Calculations on a C atom (in a molecule with no bond to the surface; bonded to 3 H and N; one of 2 alike) of intact adsorbed SiMe3(NMe2) on α-cristobalite SiO2(101) with 4.9 single silanols per nm² (coverage 0.61 per nm²) with r2SCAN ΔSCF on r2SCAN+rVV10 geometries (remark: its lab check passed, but had no case like this) yield a core-level C 1s binding energy (from the vacuum level of the adsorbate-free surface, calibrated to one measured line) of 291.21 eV.